compound & space group & theory & remark & result \\
\hline
hexagonal Sc₆RhAl₂ & P6̄2m & DFT (r2SCAN) & - & reflectance at 450 nm 41 %; reflectance at 550 nm 45 %; reflectance at 633 nm 50 %; reflectance at 650 nm 51 % \\
LiMn3F7 & Cmcm & hybrid DFT (HSE06) & - & calculated band gap 5.05 eV \\
orthorhombic Te₆O₁₁Cl₂ & Cmcm & r²SCAN+rVV10 & - & average Te Bader charge 2.46 e; average Cl Bader charge -0.67 e; average O Bader charge -1.22 e \\
tetragonal Ti₂OsPdSb₂ & I4̄2d & DFT (r2SCAN) & - & Ti 3d electron count per atom (filled states) 2.8; occupied Ti 3d band center relative to the valence band maximum -1.61 eV; Os 5d electron count per atom (filled states) 7.3; occupied Os 5d band center relative to the valence band maximum -2.34 eV; Pd 4d electron count per atom (filled states) 9.2; occupied Pd 4d band center relative to the valence band maximum -4.08 eV \\
cubic Nd₃Tl & Pm3̄m & DFT (r2SCAN) & metallic, and in good metals electrons carry most of the heat & bulk modulus divided by modulus of rigidity 1.66; compressional wave velocity 2.95 km/s; transverse sound velocity 1.70 km/s; average sound velocity 1.89 km/s; Debye temperature 179 K; amorphous limit of the lattice thermal conductivity 0.36 W/(m K) \\
orthorhombic Ti₄PdC₂ & Cmcm & DFT (r2SCAN) & - & bulk modulus B_0 192 GPa \\
Fr2CaBr2Cl2 & I4/mmm & hybrid DFT (HSE06) & - & calculated minimum direct band gap 5.72 eV; calculated energy gap including spin-orbit interaction 5.50 eV; calculated minimum vertical band gap in the presence of SOC 5.50 eV \\
trigonal Rb₃NaOs₂O₈ & P3̄m1 & DFT (r2SCAN) & - & E_coh (SOC) 4.48 eV per atom \\